Calculated properties

ωB97X-D3(BJ) gives gaseous RhF2⁻ (triplet, anion of: rhodium difluoride) a centre-to-ligand Rh–F distance of 1.951 Å and a fluorine–rhodium–fluorine angle of 180 deg.

ωB97X-D3(BJ) gives gaseous RhF(OH)⁻ (triplet, anion of: fluoro(hydroxo)rhodium) a distance between the rhodium and fluorine atoms of 1.962 Å, a distance between the rhodium and oxygen atoms of 1.961 Å and a F–Rh–O valence angle of 179 deg.